| crystal | space group | case | theory | remark | E_f [eV] |
|---|---|---|---|---|---|
| Ba4Ta2O9 (barium tantalum oxide) | P63/m | point defect v_Ba⁰ (site 2 of 3), 30-atom host supercell, chemical potentials taken from the elemental phases | DFT-PBEsol | - | 8.30 |
| Li15Si4 | I-43d | neutral Si vacancy, 38-atom cell, Li-rich | DFT-PBEsol | - | -0.11 |
| SnGe2Te3 | Cm | point defect v_Ge⁰ (site 1 of 2), 24-atom host supercell, chemical potentials taken from the elemental phases | DFT (LDA) | doubtful: it includes the strain energy of another functional's geometry | 0.69 |
| arsenic(III) selenide | - | point defect Se_As⁰ (6-fold site) in a sheet, As-rich limit, 30-atom supercell | DFT-r2SCAN | doubtful: it includes the strain energy of another functional's geometry | 1.49 |
| Al3In | R-3m | neutral Al vacancy, under -1.5% of biaxial strain in the (111) plane, 36-atom cell, In-rich | DFT-PBE | doubtful | 0.10 |
| Cu3Al intermetallic | P21/m | point defect v_Cu⁰ (next to 5 Al and 7 Cu), Cu-rich limit, 32-atom supercell | DFT-r2SCAN | doubtful: it includes the strain energy of another functional's geometry | 0.94 |
| SnGeO4 | Cmmm | point defect v_Sn⁰, 24-atom host supercell, chemical potentials taken from the elemental phases | RPBE | doubtful: it includes the strain energy of another functional's geometry | 9.66 |
| Y2LuScO6 | R3 | neutral Sc-on-Y antisite (site 1 of 2), 30-atom cell, from the pure elements | DFT-r2SCAN | - | 0.35 |
| Hf3ZrO8 (hafnium zirconium oxide) | P-42m | point defect v_O⁰ (next to 1 Hf and 1 Zr), 48-atom host supercell, chemical potentials taken from the elemental phases | r2SCAN+rVV10 | - | 6.44 |
| Ni2MnSi (nickel manganese silicide) | Fm-3m | point defect v_Si⁰, 32-atom host supercell, chemical potentials taken from the elemental phases | SCAN | doubtful: it includes the strain energy of another functional's geometry | 2.74 |
| MoWN2 | P-6m2 | neutral W-on-Mo antisite, 32-atom cell, from the pure elements | DFT-PBEsol | - | 0.47 |
| HfTaSe4 (hafnium tantalum selenide) | P-3m1 | point defect v_Ta⁰, 24-atom host supercell, chemical potentials taken from the elemental phases | optB88-vdW | - | 2.92 |
| Sc4AlInN6 | Cmmm | neutral Al-on-Sc antisite (site 1 of 2), 24-atom cell, from the pure elements | AM05 | doubtful: it includes the strain energy of another functional's geometry | 2.19 |
| CaSO4 | P6222 | neutral S interstitial, 36-atom cell, from the pure elements | DFT-r2SCAN | doubtful: it includes the strain energy of another functional's geometry | 2.89 |
| Ru3RhAl4 intermetallic | Im-3m | point defect Al_Rh⁰, 32-atom host supercell, chemical potentials taken from the elemental phases | DFT-PBEsol | doubtful | 1.13 |
| NbW3Se8 (niobium tungsten selenide) | Pmm2 | point defect v_Se⁰ (site 1 of 4), 24-atom host supercell, chemical potentials taken from the elemental phases | PET-OMAD-S (machine-learned potential) | doubtful: it includes the strain energy of another functional's geometry | 3.42 |
| Nb3Te4 (niobium telluride) | P63/m | point defect v_Te⁰ (6-fold site), Nb-rich limit, 28-atom supercell | PW91 | doubtful: it includes the strain energy of another functional's geometry | 2.04 |
| Ge3Si5 | Cm | point defect v_Ge⁰ (site 2 of 3), Ge-rich limit, 32-atom supercell | DFT-PBE | doubtful: it includes the strain energy of another functional's geometry | 3.21 |
| boron subarsenide | R-3m | point defect v_As⁰, As-rich limit, 56-atom supercell | MACE-MPA-0+D3(BJ) (machine-learned potential) | - | 4.36 |
| Mg4HfTiO8 (magnesium hafnium titanium oxide) | P2221 | point defect v_O⁰ (site 1 of 4), 28-atom host supercell, chemical potentials taken from the elemental phases | DFT-PBEsol | - | 6.59 |
| HfCoNiSi2 (hafnium cobalt nickel silicide) | C2/m | point defect v_Hf⁰, 30-atom host supercell, chemical potentials taken from the elemental phases | DFT-r2SCAN | - | 3.80 |
| SnGeSiN4 | Pm | point defect Si_Sn⁰ (site 1 of 2), 28-atom host supercell, chemical potentials taken from the elemental phases | DFT-PBEsol | - | -3.96 |
| HfSiC2 | R3m | point defect Si_C⁰ (next to 3 Hf and 1 Si), 28-atom host supercell, chemical potentials taken from the elemental phases | DFT (LDA) | doubtful: it includes the strain energy of another functional's geometry | 1.47 |
| Ga2AlSb3 (gallium aluminum antimonide) | P3m1 | point defect Al_Sb⁰ (next to 3 Al and 1 Ga), 24-atom host supercell, chemical potentials taken from the elemental phases | revPBE | doubtful: it includes the strain energy of another functional's geometry | 1.90 |